Calculated properties

With r2SCAN+D3(BJ), we obtain for a neutral As-site vacancy (site 2 of 4) in ordered Ga0.2Al0.8P0.2As0.8 (R3m, no. 160) (40-atom supercell, referenced to the pure elements) (remark: doubtful: it includes the strain energy of another functional's geometry) an E_form of 3.93 eV.
Calculations on CuCo (P-3m1, no. 164) with MEAM (force field) yield a B0 of 177 GPa.
Calculations on AlNi(001) (P213, no. 198) (thickness t = 4.6 Å) with PET-OMat-S (machine-learned potential) yield a surface energy of 1.79 J/m².
With HSE06@PBE, we obtain for a free-standing 2D crystal of BiSbTe3 (C2/m, no. 12) (1L nanosheet) a calculated minimum direct band gap of 1.403 eV.
Calculations on FeMnVTi (P4mm, no. 99) with PET-OMat-S (machine-learned potential) yield a shear modulus (VRH average) of 95.26 GPa, a VRH-averaged elastic modulus E of 246.4 GPa, an elastic tensor component C11 of 392.5 GPa, an elastic tensor component C12 of 107.2 GPa, an elastic tensor component C13 of 101.5 GPa and an elastic tensor component C33 of 384.8 GPa.
With vdW-DF, we obtain for InNaSe2 (R-3m, no. 166) a calculated minimum direct band gap of 1.500 eV.
Calculations on a neutral Se-on-Sn antisite in HfSnS3Se (P3m1) (24-atom cell, from the pure elements) with r²SCAN (remark: doubtful: it includes the strain energy of another functional's geometry) yield an E_form of 2.68 eV.
With DFT-LDA, we obtain for the (111) surface of LuGa3 (Pm-3m) (12.0 Å film) (remark: doubtful: it includes the strain energy of another functional's geometry) a surface energy of 1.21 J/m².